Relaxed structures from a DFT study of Y on Ga's site at the threading screw (c-type) dislocation in GaN (P63mc)

They can include metastable forms and reference structures, such as a clean host or a free molecule. Learned potentials proposed many of the starting structures, and made any amorphous part.

The defect in the dipole's cell (Ga335N336Y, charge -2), relaxed in r2SCAN:
672
Lattice="17.5781 -19.2567 2.5678 20.6375 19.2567 -2.5087 0 0 10.3674" pbc="T T T"
N 16.959 10.542 -1.307
N 23.308 10.572 -1.317
N 15.37 13.309 -1.314
N 24.896 13.332 -1.295
N 20.135 10.555 -1.234
N 18.545 13.313 -1.145
N 21.72 13.327 -1.145
N 23.296 16.092 -0.975
Ga 13.749 8.694 -0.89
Ga 26.517 8.732 -0.931
N 20.119 16.083 -0.907
Ga 15.344 5.947 -0.652
Ga 24.904 6.006 -0.749
Ga 16.938 8.704 -0.667
Ga 23.321 8.735 -0.695
Ga 15.341 11.453 -0.75
Ga 24.924 11.477 -0.747
Ga 21.729 5.976 -0.551
Ga 20.132 8.716 -0.602
Ga 18.534 11.456 -0.59
Ga 21.728 11.472 -0.593
Ga 18.539 5.963 -0.52
Ga 16.937 14.201 -0.504
Ga 23.324 14.221 -0.5
Ga 20.128 14.211 -0.426
Ga 16.956 3.21 -0.338
Ga 20.145 3.222 -0.312
N 4.251 3.239 -0.242
Ga 18.524 16.955 -0.179
Ga 21.71 16.962 -0.197
Ga 12.203 0.462 0.021
Ga 15.389 0.465 -0.016
Ga 18.576 0.468 -0.018
N 32.836 3.244 0.024
N 7.495 3.228 0.061
N 9.268 0.381 0.234
Ga 2.638 2.287 0.246
Ga 23.393 -2.259 0.353
Ga 5.831 2.285 0.359
Ga 34.47 2.282 0.412
N 31.231 5.967 0.436
Ga 13.829 -2.284 0.474
N 29.6 3.187 0.535
N 9.052 5.949 0.511
N 28.291 -3.196 0.6
Ga 26.597 -2.237 0.603
Ga 31.299 2.271 0.713
N 10.62 8.701 0.719
N 29.654 8.732 0.698
Ga 24.981 -5.014 0.796
N 8.951 -3.147 0.77
N 10.741 3.214 0.808
Ga 32.877 5.033 0.837
N 28.054 5.966 0.847
N 29.797 -5.964 0.884
N 7.431 -5.923 0.906
Ga 12.245 -5.023 0.898
Ga 10.637 -2.243 0.932
Ga 9.054 2.383 0.869
Ga 7.395 5.028 0.879
N 12.224 5.944 0.982
N 26.48 8.736 1.024
Ga 10.651 -7.77 1.123
Ga 26.564 -7.791 1.108
N 13.792 8.698 1.065
Ga 28.143 -5.025 1.25
N 26.457 3.183 1.156
Ga 29.696 5.016 1.233
N 24.886 5.967 1.202
Ga 8.984 7.774 1.165
N 15.379 11.457 1.205
N 24.896 11.499 1.209
N 5.816 -3.164 1.316
N 31.357 -3.157 1.332
N 15.372 5.921 1.304
N 16.958 8.695 1.287
N 23.304 8.729 1.258
Ga 9.065 -4.985 1.352
N 13.805 3.135 1.438
Ga 10.584 5.021 1.398
N 18.548 5.937 1.435
N 21.722 5.951 1.403
N 20.133 8.708 1.351
N 18.549 11.461 1.362
N 21.72 11.483 1.36
N 16.971 14.211 1.448
Ga 7.478 -7.77 1.476
Ga 29.737 -7.8 1.499
N 23.324 3.18 1.533
Ga 28.109 7.799 1.491
N 20.134 14.234 1.527
N 23.307 14.252 1.454
N 34.523 -3.177 1.606
Ga 28.106 2.248 1.559
N 16.974 3.165 1.618
N 20.15 3.179 1.643
Ga 12.163 7.782 1.557
N 7.168 -0.373 1.666
Ga 26.517 5.046 1.71
Ga 13.752 10.531 1.69
Ga 26.521 10.565 1.689
Ga 5.879 -5.032 1.779
Ga 31.32 -5.047 1.785
Ga 29.713 -2.299 1.839
N 4.171 -0.393 1.817
N 29.545 -0.334 1.838
Ga 24.924 7.813 1.799
N 18.547 16.987 1.775
N 21.717 16.998 1.757
Ga 7.401 -2.254 1.888
N 1.033 -0.413 1.88
N 15.416 0.392 1.94
N 18.588 0.415 1.938
N 21.768 0.42 1.924
N 24.96 0.383 1.864
Ga 13.752 5.023 1.874
Ga 15.345 7.779 1.856
Ga 16.942 10.531 1.923
Ga 23.331 10.561 1.913
Ga 15.349 13.271 1.913
Ga 24.931 13.317 1.933
N 32.881 -0.407 2.034
N 36.08 -0.417 1.973
N 12.255 0.284 1.977
Ga 23.335 5.055 2.017
Ga 18.54 7.791 1.996
Ga 21.735 7.803 1.976
Ga 20.139 10.543 1.996
N 28.243 0.313 2.063
Ga 12.232 2.217 2.055
Ga 16.949 5.039 2.091
Ga 20.143 5.05 2.133
Ga 18.544 13.276 2.083
Ga 21.735 13.3 2.084
Ga 4.255 -2.281 2.197
N 20.203 -2.331 2.24
N 2.62 2.349 2.202
Ga 24.94 2.3 2.159
N 15.413 -16.023 2.325
N 18.617 -16.023 2.267
N 17.016 -2.34 2.265
N 23.399 -2.338 2.313
Ga 32.916 -2.316 2.289
Ga 8.811 0.344 2.312
Ga 15.383 2.285 2.31
Ga 21.751 2.306 2.341
N 5.804 2.378 2.308
Ga 20.135 16.037 2.321
Ga 23.328 16.055 2.252
N 13.839 -2.365 2.426
Ga 18.565 2.297 2.373
N 34.44 2.341 2.373
N 17.006 -13.289 2.508
N 20.214 -13.287 2.518
N 18.612 -5.075 2.476
N 21.807 -5.072 2.528
N 13.801 -13.282 2.65
N 18.609 -10.551 2.607
N 17.011 -7.815 2.624
N 20.211 -7.812 2.616
N 15.419 -5.083 2.574
N 26.61 -2.426 2.592
Ga 2.611 0.46 2.606
Ga 5.725 0.473 2.591
N 23.425 -13.292 2.699
N 15.406 -10.551 2.678
N 21.814 -10.552 2.69
Ga 13.849 -0.463 2.749
Ga 17.007 -0.455 2.685
Ga 26.464 -0.548 2.685
Ga 20.181 -0.448 2.673
Ga 23.356 -0.44 2.675
Ga 34.496 0.448 2.75
Ga 37.667 0.452 2.701
N 31.204 2.36 2.694
Ga 17.024 -16.972 2.825
N 13.813 -7.816 2.784
N 23.409 -7.814 2.764
N 12.233 -5.092 2.85
N 24.999 -5.083 2.751
N 8.96 2.267 2.823
N 7.421 5.057 2.832
N 32.844 5.067 2.794
N 25.015 -10.555 2.929
N 12.201 -10.537 2.891
N 10.682 -2.423 2.892
Ga 31.282 0.454 2.85
Ga 18.614 -3.204 2.964
Ga 21.793 -3.195 2.996
Ga 4.204 3.21 2.985
Ga 15.421 -14.223 3.132
Ga 18.61 -14.222 3.07
N 10.609 -7.772 3.08
N 26.603 -7.806 3.063
Ga 15.445 -3.213 3.057
Ga 10.725 -0.536 3.106
N 9.028 7.762 3.123
Ga 21.795 -14.223 3.155
Ga 17.016 -11.472 3.238
Ga 20.201 -11.469 3.245
Ga 17.027 -5.963 3.196
Ga 20.205 -5.956 3.177
N 28.211 -5.067 3.202
Ga 24.964 -3.205 3.182
Ga 32.861 3.186 3.246
N 29.651 5.087 3.192
Ga 15.43 -8.72 3.335
Ga 18.612 -8.715 3.255
Ga 21.793 -8.714 3.328
Ga 23.379 -5.958 3.317
N 9.01 -4.993 3.313
Ga 7.379 3.176 3.274
Ga 13.829 -11.467 3.378
Ga 23.384 -11.472 3.412
N 7.432 -7.753 3.433
Ga 13.854 -5.975 3.374
Ga 12.305 -3.241 3.357
N 10.627 4.972 3.359
N 28.066 7.815 3.447
N 29.785 -7.801 3.455
N 27.912 2.549 3.493
N 12.204 7.75 3.515
Ga 10.646 -11.468 3.65
Ga 12.238 -8.705 3.554
Ga 24.971 -8.719 3.555
Ga 26.552 -5.962 3.639
N 13.789 10.521 3.645
N 26.486 10.574 3.644
Ga 10.656 -5.935 3.714
N 5.844 -4.981 3.737
N 31.386 -5.047 3.741
N 26.427 5.114 3.659
Ga 8.98 5.92 3.736
Ga 31.295 5.964 3.663
Ga 28.173 -3.255 3.815
N 29.864 -2.295 3.786
N 7.431 -2.174 3.847
Ga 29.66 3.258 3.76
N 13.797 4.984 3.831
N 15.376 7.762 3.811
N 24.881 7.832 3.752
Ga 9.062 -8.697 3.876
Ga 28.147 -8.722 3.905
N 18.547 7.783 3.95
N 21.719 7.798 3.929
Ga 10.57 8.688 3.947
Ga 29.702 8.724 3.925
N 16.958 10.539 3.878
N 20.137 10.551 3.949
N 23.307 10.574 3.867
N 15.364 13.304 3.87
N 24.897 13.332 3.888
Ga 9.084 -3.166 3.974
N 12.246 2.173 4
Ga 10.571 3.136 4.002
N 16.965 5.011 4.045
N 23.293 5.043 3.971
N 18.552 13.298 4.037
N 21.722 13.326 4.038
Ga 29.738 -5.979 4.114
Ga 7.48 -5.932 4.134
Ga 28.079 0.762 4.106
N 24.857 2.279 4.107
N 20.132 5.027 4.086
Ga 28.099 5.982 4.072
N 32.979 -2.306 4.235
N 4.257 -2.235 4.152
Ga 12.155 5.927 4.21
N 23.299 16.091 4.208
N 15.385 2.243 4.264
N 18.557 2.262 4.327
N 21.718 2.27 4.293
Ga 13.749 8.69 4.295
Ga 26.517 8.734 4.252
N 20.127 16.077 4.276
Ga 26.441 3.333 4.419
Ga 24.896 6.017 4.436
Ga 15.337 11.448 4.435
Ga 24.925 11.478 4.437
Ga 5.901 -3.178 4.541
N 5.856 0.534 4.523
Ga 15.344 5.945 4.532
Ga 16.937 8.702 4.517
Ga 23.319 8.738 4.489
Ga 31.34 -3.265 4.55
N 16.981 -0.494 4.64
N 20.164 -0.486 4.626
N 23.335 -0.479 4.626
N 26.519 -0.407 4.637
N 2.657 0.501 4.558
Ga 21.727 5.977 4.633
Ga 20.133 8.714 4.582
Ga 18.537 11.447 4.595
Ga 21.729 11.471 4.591
N 13.781 -0.513 4.705
N 34.553 0.498 4.686
N 37.697 0.491 4.652
Ga 13.746 3.195 4.662
Ga 18.538 5.962 4.664
Ga 16.944 14.173 4.686
Ga 23.325 14.22 4.683
N 17.007 -16.919 4.783
Ga 34.537 -3.257 4.829
Ga 29.75 -0.558 4.809
N 31.418 0.436 4.849
Ga 16.954 3.21 4.846
Ga 23.32 3.239 4.758
Ga 20.13 14.207 4.757
N 18.6 -3.231 4.919
Ga 7.514 -0.405 4.904
N 4.252 3.24 4.942
Ga 20.142 3.222 4.871
N 18.605 -14.177 5.024
N 15.396 -3.236 5.013
N 21.803 -3.225 4.953
Ga 18.532 16.948 5
Ga 21.714 16.961 4.986
N 15.406 -14.184 5.088
N 21.8 -14.17 5.108
N 17.006 -5.971 5.15
N 20.211 -5.968 5.132
N 25.011 -3.218 5.139
Ga 1.075 -0.463 5.109
Ga 4.269 -0.451 5.05
N 10.47 -0.411 5.088
Ga 21.753 0.48 5.15
Ga 24.934 0.51 5.075
N 17.006 -11.445 5.191
N 20.207 -11.442 5.198
N 18.609 -8.707 5.208
Ga 33.012 -0.539 5.175
Ga 36.122 -0.475 5.204
Ga 12.203 0.462 5.205
Ga 15.388 0.465 5.168
Ga 18.573 0.468 5.166
N 7.495 3.23 5.245
N 32.84 3.228 5.204
N 13.805 -11.446 5.333
N 15.405 -8.708 5.289
N 21.812 -8.709 5.282
N 13.798 -5.963 5.33
N 23.414 -5.969 5.273
N 12.17 -3.207 5.32
N 23.407 -11.456 5.366
N 9.269 0.382 5.418
Ga 2.639 2.288 5.43
Ga 18.603 -16.052 5.495
N 12.203 -8.696 5.511
N 25.005 -8.734 5.511
Ga 17.009 -2.285 5.495
Ga 20.194 -2.279 5.469
Ga 23.38 -2.259 5.541
Ga 5.832 2.286 5.543
Ga 15.414 -16.06 5.555
N 10.615 -11.445 5.606
N 26.592 -6.004 5.597
Ga 34.473 2.263 5.608
N 31.232 5.962 5.623
Ga 17.012 -13.304 5.738
Ga 20.195 -13.298 5.748
N 10.593 -5.934 5.673
Ga 18.61 -5.036 5.706
N 28.173 -3.324 5.737
Ga 13.828 -2.284 5.658
N 29.594 3.19 5.713
N 9.053 5.952 5.696
Ga 18.607 -10.547 5.838
N 9.021 -8.692 5.832
Ga 20.203 -7.789 5.847
Ga 15.428 -5.039 5.805
Ga 21.795 -5.029 5.757
Ga 26.569 -2.247 5.784
Ga 13.828 -13.307 5.876
Ga 23.377 -13.307 5.926
Ga 15.423 -10.55 5.909
Ga 21.792 -10.547 5.92
N 28.193 -8.739 5.862
Ga 17.018 -7.793 5.855
Ga 31.292 2.283 5.872
N 10.621 8.709 5.903
N 29.655 8.731 5.882
Ga 13.835 -7.79 6.015
Ga 23.386 -7.791 5.994
Ga 24.972 -5.022 5.978
N 8.952 -3.146 5.953
N 10.742 3.216 5.992
Ga 32.876 5.026 6.03
N 28.056 5.965 6.029
Ga 12.242 -10.539 6.119
N 29.78 -5.979 6.072
N 7.432 -5.923 6.09
Ga 12.245 -5.022 6.081
Ga 10.637 -2.243 6.116
Ga 9.054 2.385 6.054
Ga 7.396 5.031 6.063
Ga 24.973 -10.565 6.159
N 12.224 5.947 6.166
N 13.792 8.704 6.25
N 26.48 8.736 6.208
Ga 10.651 -7.769 6.307
Ga 26.551 -7.813 6.295
Ga 8.987 7.779 6.35
Ga 28.103 -5.086 6.45
N 26.457 3.185 6.351
Ga 29.695 5.013 6.426
N 24.887 5.969 6.388
N 23.304 8.73 6.442
N 15.377 11.47 6.389
N 24.896 11.499 6.392
Ga 9.065 -4.984 6.536
N 5.818 -3.164 6.5
N 31.313 -3.168 6.506
N 15.372 5.924 6.488
N 16.957 8.7 6.471
N 20.131 8.712 6.535
N 18.547 11.468 6.548
N 21.719 11.484 6.544
N 13.805 3.137 6.622
Ga 10.584 5.023 6.582
N 18.546 5.94 6.618
N 21.72 5.954 6.587
N 16.968 14.229 6.639
N 23.307 14.252 6.638
Ga 7.478 -7.769 6.66
Ga 29.734 -7.812 6.683
N 29.275 -0.607 6.662
Ga 28.103 2.216 6.727
N 23.315 3.189 6.715
Ga 12.163 7.786 6.741
Ga 28.109 7.799 6.674
N 20.133 14.235 6.711
N 34.548 -3.225 6.784
N 7.17 -0.372 6.85
N 16.973 3.166 6.802
N 20.147 3.182 6.827
Ga 29.561 -2.448 6.911
Ga 26.519 5.049 6.897
Ga 13.753 10.538 6.875
Ga 26.521 10.565 6.873
N 21.716 16.999 6.941
Ga 31.309 -5.055 6.972
Ga 5.879 -5.031 6.963
N 4.176 -0.393 7
N 24.916 0.404 7.037
Ga 15.345 7.782 7.04
Ga 24.924 7.814 6.984
N 18.549 16.99 6.955
Ga 7.402 -2.254 7.071
N 33.049 -0.506 7.093
N 1.046 -0.414 7.063
N 15.415 0.392 7.124
N 18.584 0.416 7.122
N 21.756 0.423 7.107
Ga 13.752 5.025 7.058
Ga 16.939 10.538 7.107
Ga 23.331 10.562 7.097
Ga 15.345 13.289 7.099
Ga 24.93 13.317 7.116
N 36.117 -0.424 7.158
N 12.254 0.285 7.161
N 28.244 0.268 7.21
Ga 12.232 2.218 7.239
Ga 23.332 5.06 7.201
Ga 18.539 7.794 7.18
Ga 21.734 7.806 7.16
Ga 20.136 10.547 7.181
Ga 24.929 2.31 7.341
Ga 16.948 5.04 7.275
Ga 20.141 5.052 7.317
Ga 18.539 13.286 7.269
Ga 21.733 13.301 7.268
Ga 4.256 -2.281 7.38
N 17.016 -2.34 7.449
N 20.202 -2.331 7.425
N 2.623 2.35 7.386
Ga 23.328 16.055 7.435
N 15.409 -16.028 7.512
N 18.617 -16.023 7.45
Ga 32.956 -2.362 7.453
N 23.397 -2.331 7.5
Ga 8.812 0.345 7.496
Ga 15.383 2.286 7.494
Ga 21.747 2.309 7.524
N 5.806 2.379 7.492
Ga 20.133 16.039 7.504
N 13.839 -2.365 7.609
Ga 18.563 2.298 7.557
N 34.44 2.32 7.566
N 17.006 -13.29 7.692
N 20.214 -13.286 7.702
N 18.612 -5.075 7.66
N 21.81 -5.07 7.712
N 13.798 -13.288 7.833
N 18.609 -10.551 7.791
N 17.011 -7.816 7.808
N 20.212 -7.811 7.8
N 15.42 -5.084 7.758
N 26.609 -2.377 7.757
Ga 26.431 -0.507 7.833
Ga 2.618 0.461 7.79
Ga 5.728 0.473 7.774
N 23.427 -13.289 7.883
N 15.405 -10.553 7.862
N 21.816 -10.549 7.875
N 23.413 -7.807 7.949
N 25.008 -5.066 7.935
Ga 13.848 -0.463 7.933
Ga 17.005 -0.455 7.87
Ga 20.176 -0.447 7.857
Ga 23.341 -0.434 7.862
Y 31.054 0.133 7.883
Ga 34.513 0.416 7.929
Ga 37.684 0.451 7.885
N 31.192 2.371 7.85
Ga 17.024 -16.974 8.01
N 13.813 -7.817 7.968
N 12.233 -5.092 8.034
N 8.961 2.268 8.007
N 7.423 5.06 8.016
N 32.85 5.06 7.981
N 12.202 -10.538 8.075
N 25.019 -10.547 8.115
Ga 18.614 -3.204 8.148
N 10.681 -2.423 8.075
Ga 15.445 -3.213 8.241
Ga 21.795 -3.193 8.18
Ga 4.206 3.212 8.169
Ga 15.42 -14.227 8.317
Ga 18.61 -14.222 8.253
Ga 21.796 -14.221 8.339
N 10.61 -7.772 8.264
N 26.612 -7.781 8.253
Ga 10.725 -0.536 8.29
N 9.031 7.766 8.307
Ga 17.016 -11.473 8.422
Ga 20.202 -11.468 8.429
Ga 18.613 -8.715 8.439
Ga 17.028 -5.964 8.38
Ga 20.207 -5.955 8.361
N 28.232 -4.999 8.416
Ga 24.985 -3.185 8.36
Ga 32.835 3.163 8.427
N 29.642 5.079 8.382
Ga 15.43 -8.722 8.518
Ga 21.796 -8.711 8.512
Ga 23.387 -5.949 8.499
N 9.011 -4.993 8.497
Ga 12.305 -3.242 8.541
Ga 7.38 3.178 8.458
N 10.628 4.974 8.543
Ga 13.828 -11.47 8.562
Ga 23.387 -11.467 8.596
N 7.432 -7.754 8.617
N 29.789 -7.785 8.64
Ga 13.854 -5.975 8.558
N 28.065 7.812 8.63
Ga 12.238 -8.707 8.739
Ga 24.979 -8.706 8.74
N 27.932 2.468 8.674
N 12.205 7.753 8.698
Ga 10.647 -11.47 8.835
Ga 26.568 -5.927 8.832
N 26.437 5.093 8.845
Ga 31.294 5.954 8.843
N 13.791 10.528 8.83
N 26.486 10.572 8.828
Ga 10.656 -5.935 8.897
N 5.844 -4.981 8.921
N 31.389 -5.005 8.93
N 29.965 -2.107 8.947
Ga 29.675 3.235 8.931
Ga 8.981 5.923 8.92
N 24.884 7.824 8.937
Ga 28.28 -3.15 9.033
N 7.43 -2.174 9.03
N 13.797 4.985 9.015
N 15.376 7.764 8.995
Ga 9.062 -8.697 9.06
Ga 28.151 -8.711 9.089
N 18.547 7.783 9.133
N 21.719 7.799 9.113
Ga 10.572 8.694 9.13
Ga 29.702 8.721 9.108
Ga 9.084 -3.166 9.158
N 12.247 2.174 9.184
Ga 10.572 3.138 9.186
N 16.965 5.011 9.229
N 23.295 5.041 9.155
Ga 29.75 -5.959 9.299
Ga 7.479 -5.932 9.318
N 4.257 -2.235 9.336
Ga 28.115 0.676 9.301
N 24.861 2.276 9.29
N 20.133 5.027 9.27
Ga 28.101 5.979 9.258
N 32.983 -2.243 9.421
N 15.386 2.244 9.447
Ga 12.155 5.929 9.393
N 18.559 2.262 9.511
N 21.722 2.271 9.478
Ga 26.464 3.301 9.587
Ga 5.901 -3.178 9.725
Ga 31.345 -3.202 9.737
N 2.655 0.5 9.742
N 5.855 0.533 9.707
N 16.983 -0.493 9.824
N 20.169 -0.485 9.811
N 23.35 -0.475 9.816
N 26.536 -0.402 9.8
N 37.695 0.493 9.839
Ga 13.747 3.196 9.845
N 13.782 -0.513 9.889
N 34.54 0.493 9.892
Ga 23.327 3.236 9.943
N 17.01 -16.92 9.967
Ga 34.526 -3.225 10.017
N 18.603 -3.23 10.103
N 21.812 -3.223 10.137
Ga 7.513 -0.406 10.088
N 31.444 0.568 10.103
N 18.606 -14.176 10.207
N 15.397 -3.236 10.197
Ga 4.268 -0.451 10.235
N 15.406 -14.187 10.271
N 21.802 -14.167 10.292
N 17.008 -5.971 10.334
N 20.215 -5.966 10.315
N 25.04 -3.208 10.324
Ga 1.073 -0.464 10.293
N 10.47 -0.411 10.272
Ga 29.832 -0.392 10.306
Ga 21.76 0.48 10.334
Ga 24.954 0.51 10.262
N 17.007 -11.446 10.375
N 20.209 -11.44 10.382
N 18.611 -8.706 10.392
Ga 32.969 -0.464 10.427
Ga 36.119 -0.475 10.384
N 23.411 -11.451 10.55
N 13.806 -11.448 10.516
N 15.406 -8.708 10.472
N 21.816 -8.706 10.466
N 13.799 -5.964 10.513
N 23.424 -5.963 10.456
N 12.17 -3.208 10.503
Ga 15.411 -16.066 10.735
Ga 18.605 -16.05 10.679
N 12.203 -8.698 10.694
N 25.016 -8.72 10.695
Ga 17.011 -2.285 10.678
Ga 20.2 -2.279 10.652
N 10.614 -11.45 10.79
N 26.622 -5.963 10.785
Ga 17.011 -13.306 10.921
Ga 20.196 -13.297 10.931
N 10.593 -5.934 10.856
Ga 18.612 -5.036 10.889
Ga 21.8 -5.028 10.941
Ga 18.607 -10.547 11.022
N 9.021 -8.694 11.016
N 28.199 -8.73 11.045
Ga 17.019 -7.793 11.039
Ga 20.205 -7.789 11.03
Ga 15.428 -5.039 10.989
Ga 13.828 -13.311 11.06
Ga 23.379 -13.304 11.109
Ga 15.423 -10.55 11.092
Ga 21.793 -10.544 11.104
Ga 13.835 -7.791 11.198
Ga 23.39 -7.786 11.177
Ga 24.978 -10.557 11.341
Ga 12.241 -10.543 11.302
